crystal; symmetry; system; theory; remark; semilocal ionisation potential IP = E_vac − E_V [eV]; electron affinity (semilocal DFT) [eV]
LuBiO4(111) slab; P21/c, No. 14; -; r2SCAN+rVV10; "about 0.5 eV less on a face of like energy; a learned potential puts a cut that couldn't be used 0.32 J/m² lower"; 6.64; 5.24
Ba2ZrSe4(001) slab; I4/mmm, No. 139; against: TiO2; r2SCAN+rVV10; -; 4.55; 4.02
Li3PO4(110) slab; I-42m, No. 121; -; DFT-r2SCAN; -; 5.98; -0.83
Pb2TiO4; P42/mbc; (110) surface, against: water; r2SCAN+rVV10; the crystal distorts in a learned potential; 4.55; 2.55
ordered In0.5GaAl0.5O3(010) slab; Pna21, No. 33; -; r2SCAN+rVV10; -; 7.79; 4.68
GeP2S6(0001) slab; R3, No. 146; -; r2SCAN+rVV10; -; 6.44; 5.27
Cs2AgYF6; Fm-3m; (110) surface, against: InP; r2SCAN+rVV10; about 1.4 eV less on a face of like energy; 5.88; 2.08
AgMoO2(AsO4); Pna21, No. 33; (010)-oriented surface; r2SCAN+rVV10; -; 7.72; 5.65
Ga3Al2O6(AsO4); R-3, No. 148; (0001)-oriented surface; r2SCAN+rVV10; -; 9.58; 6.66
FrAc2SbTe2(0001) slab; P-3m1, No. 164; -; r2SCAN+rVV10; -; 1.97; 0.82
LiHoTe2(100) slab; Fd-3m, No. 227; against: TiO2; r2SCAN+rVV10; 4f levels left out; 4.97; 3.77
In5O5(OH)Cl4(001) slab; P21/m, No. 11; -; r2SCAN+rVV10; -; 8.22; 7.09
Ac6WO12; R-3; (21-31) surface, against: Si; r2SCAN+rVV10; about 0.3 eV less on a face of like energy; 5.47; 2.05
LaAc3O6(02-21) slab; P-3m1, No. 164; -; DFT-r2SCAN; -; 4.87; 0.80
CrSn2O4(PO4)2(112) slab; P-1, No. 2; -; r2SCAN+rVV10; -; 8.43; 6.00
K2BaO2; P-3m1; (01-12) surface; r2SCAN+rVV10; -; 2.74; -0.03
K2MgSiTe2Se2(110) slab; P-421m, No. 113; -; r2SCAN+rVV10; about 2.2 eV more on a face of like energy; 3.42; 1.33
Bi2SF4(010) slab; Cmc21, No. 36; -; r2SCAN+rVV10; -; 7.59; 5.14
ordered Cs2Ba0.5Sr0.5ThO4(001) slab; C2/m, No. 12; -; DFT-r2SCAN; -; 1.71; -0.92
MnNbO5(001) slab; P4/n, No. 85; -; r2SCAN+rVV10; -; 8.15; 6.98
LiTlBa2Mg4W2O8(PO4)4(001) slab; C2, No. 5; against: GaN; r2SCAN+rVV10; -; 9.75; 6.82
BiO(IO3); Pca21, No. 29; (010)-oriented surface; r2SCAN+rVV10; -; 6.20; 3.38
NbVO5(100) slab; Pnma, No. 62; -; r2SCAN+rVV10; -; 8.68; 6.35
Cd3(SH)S2Cl(001) slab; C2/c, No. 15; -; DFT-r2SCAN; about 1.0 eV less on a face of like energy; 7.33; 5.15
NiMoO4; R-3; (0001) surface; r2SCAN+U+rVV10; -; 8.85; 5.65
chalcopyrite CuBSe2(110) slab; I-42d, No. 122; -; r2SCAN+rVV10; -; 4.90; 3.25
Ba2Sr2O(O2)3(120) slab; P4/m, No. 83; -; r2SCAN+rVV10; "a learned potential puts a cut that couldn't be used 0.07 J/m² lower; the crystal distorts in a learned potential"; 3.65; 0.77
GaAsO4(110) slab; Pnma, No. 62; -; r2SCAN+rVV10; about 1.0 eV more on a face of like energy; 8.15; 4.73
Al2S3(0001) slab; R-3c, No. 167; -; DFT-r2SCAN; -; 7.40; 4.52
BaSi2O2N2(001) slab; Pbcn, No. 60; -; DFT-r2SCAN; -; 4.82; 1.31
Th3HfO8(111) slab; Pm-3m, No. 221; -; r2SCAN+rVV10; the crystal distorts in a learned potential; 6.31; 2.60
Al2TeO6(101) slab; P42/mnm, No. 136; -; r2SCAN+rVV10; about 1.1 eV more on a face of like energy; 7.37; 4.28